According to ωB97X-D3(BJ), the product complex of the gas-phase reaction Hf(CH3O)(MeCp)2(CH3) + HOSiH2OSiH2OH → Hf(OSiH2OSiH2OH)(CH3O)(MeCp)(CH3) + MeCpH (singlet; path: direct proton transfer from the second OH; second reactant: a molecular model of a pair of neighbouring silanols; surface modeled: silica; MeCpH: 1-methylcyclopentadiene) has a scissile Hf–C bond distance of 4.12 Å, a Mayer bond order of the Hf–C bond broken in the reaction of 0.00, a H-O distance (shorter bond that the reaction breaks) of 3.20 Å, a H-O Mayer bond order (shorter bond that the reaction breaks) of 0.00, a H-O distance (longer bond that the reaction breaks) of 3.56 Å and a H-O Mayer bond order (longer bond that the reaction breaks) of 0.00.
According to ωB97X-D3(BJ), the gas-phase ligand exchange Hf(C2H5)Cl3 + Zn(C2H5)2 → Hf(C2H5)2Cl2 + Zn(C2H5)Cl has a distance between the newly bonded Hf and C atoms in the first product of 2.19 Å, a Mayer bond order (MBO) of the newly formed Hf–C bond in the first product of 1.03, a Hirshfeld charge of Hf in the first product of 0.69 e, a length of the newly formed Zn–Cl bond in the second product of 2.11 Å, a Zn-Cl Mayer BO (bond formed, product 2) of 1.02 and a charge on the zinc centre in the second product by Hirshfeld partitioning of 0.50 e.